We ran DFT (PBE) on the As3 Ga2 In3 P2(11$\bar{2}$0) surface [#160] (4.2 Å thick film) and found that its specific surface energy is 0.38 J m⁻². When the Hg1 S1 Te1 Zn1(11$\bar{2}$0) surface [#160] (8.6 Å thick film) is calculated with Stillinger-Weber (force field), the specific surface energy is 0.68 J m⁻².